Computed values

Calculations on the gas-phase reaction Al(N(CH3)2)(CH3)2 → Al(CH3) + N(CH3)3 with rev-vdW-DF2//PBE0-D3(BJ) (remark: not checked against measurements) yield a heat of reaction, ΔH, at 298 K of 240.1 kJ mol⁻¹. Calculations on the gas-phase reaction Si(CH3)3(OC(CH3)(CHC(CH3)(O))) → Si(CH2)(CH3)(OC(CH3)(CHC(CH3)(O))) + CH4 with r2SCAN-D4//PBE0-D3(BJ) (remark: not checked against measurements) yield a heat of reaction, ΔH, at 298 K of 112.9 kJ mol⁻¹. With PBE0-D3(BJ), we obtain for the gas-phase reaction SiI3N(C(CH3)(NCH(CH3)2))(CH(CH3)2) → SiI2N(C(CH3)(NCH(CH3)2))(CH(CH3)2) + I a heat of reaction, ΔH, at 298 K of 247.4 kJ mol⁻¹ and a reaction entropy ΔS at T = 298 K and p = 1 bar of 148 J/(mol K). Calculations on the gas-phase reaction CH3C(CH2)NC(CH3)NCCH2 → CH3C(NH)NCCH2 + CH2CCH2 with r2SCAN+rVV10//PBE0-D3(BJ) (remark: not checked against measurements) yield a heat of reaction, ΔH, at 298 K of 143.3 kJ mol⁻¹. Calculations on the gas-phase reaction SiF3(OtBu) → SiF3(OH) + Me2C=CH2 with ωB97M(2)//PBE0-D3(BJ) (remark: not checked against measurements) yield a ΔrH(298 K) of 67.5 kJ mol⁻¹. With CCSD(T)//ωB97X-D3(BJ), we obtain for the gas-phase protolysis PtCl2(CO)2 + HN(CH3)2 → Pt(N(CH3)2)Cl(CO)2 + HCl (remark: the same calculation in ωB97M-V missed its lab check on transition metals' reaction enthalpies) a reaction enthalpy ΔHr (298 K) of 71.3 kJ mol⁻¹. Calculations on the gas-phase reaction CH3N(CH3)CHO → CH3N(CH2)CHO + H with PBE0-D3(BJ) (remark: not checked against measurements) yield a heat of reaction, ΔH, at 298 K of 375.2 kJ mol⁻¹ and a reaction entropy ΔS at T = 298 K and p = 1 bar of 116 J/(mol K). Calculations on the gas-phase reaction Cd(OMe)2 → CdH(OMe) + HCHO with r2SCAN-D4//PBE0-D3(BJ) (remark: not checked against measurements) yield a ΔrH(298 K) of 74.0 kJ mol⁻¹. Calculations on the gas-phase oxidative addition of H2 to MoBr4 to form MoH2Br4 with PBE0-D3(BJ)//ωB97X-D3(BJ) (remark: the same calculation in ωB97M-V missed its lab check on transition metals' reaction enthalpies) yield a reaction enthalpy ΔHr (298 K) of 135.3 kJ mol⁻¹. Calculations on the gas-phase reaction SeH(nPr) → Se + C3H8 with r2SCAN-D4//PBE0-D3(BJ) (remark: not checked against measurements) yield a ΔrH(298 K) of 160.2 kJ mol⁻¹. Calculations on the gas-phase reaction Ir(Me-amd)(C2H4)2 + NH3 → Ir(NH2)(C2H4)2 + HMe-amd (Me-amd: N,N'-dimethylacetamidinato) with CCSD(T)//PBE0-D3(BJ) (remark: not checked against measurements) yield a ΔrH(298 K) of 148.1 kJ mol⁻¹. With ωB97M-V//ωB97X-D3(BJ), we obtain for the gas-phase oxidative addition of N2H4 to RhCl(PF3)2 to form Rh(NH2)2Cl(PF3)2 (remark: this method missed its lab check on transition metals' reaction enthalpies; a species has a lower, rearranged form; the path may end in a higher isomer of the product; a species is a high-lying triplet, not what would really form) a reaction enthalpy ΔHr (298 K) of 6.7 kJ mol⁻¹, a ΔG of reaction at 100 °C and 1 bar of 62.6 kJ mol⁻¹, a ΔG of reaction at 200 °C and 1 bar of 77.5 kJ mol⁻¹, a ΔG of reaction at 300 °C and 1 bar of 91.9 kJ mol⁻¹ and a ΔG of reaction at 400 °C and 1 bar of 105.9 kJ mol⁻¹.